First-principles data

Task: estimate the r2SCAN result for Cu2Na2S3 (C2/m, monoclinic).
Answer: width of the hyperbolic region 0.22 eV and mean imaginary dielectric constant ε₂ due to interband transitions at wavelengths of 800 to 2500 nm 4.0

Q: What does r2SCAN give for Fe2W (Fd-3m, cubic)?
A: The interband contribution to ε_2 at 3 eV is 23 and the interband contribution to ε_2 at 5 eV is 14.